Simulation summary

Ru-on-Ru(10-15) thermal ALD with the Ru(acac)2(CO)2 half-cycle followed by the H2 half-cycle, doses: 10 Pa for 2 s then 100 Pa for 10 s, with 5 s purges, acac: acetylacetonate
functional: a mean-field microkinetic model on rev-vdW-DF2 (worse than guessing on published processes)
remark: this model missed its lab check; every site acts as a step edge in the model; the model has no sink for the precursor's carbon, so any that stays limits growth; self-limited growth, with solid C favoured
net Ru GPC at 200 °C: 0.15 atoms/nm²